Calculated properties

With r²SCAN+U, we obtain for SrLaMnSnO6 in P1 an energy above hull of 33 meV/atom, a density of 6.41 g/cm³ and a formation energy with spin-orbit coupling of -2.755 eV/atom.